Q: What does LDA give for Cs4HfGeCl12 in #166 (remark: doubtful: it includes the strain energy of another functional's geometry)?
A: The formation energy is -1.95 eV per atom.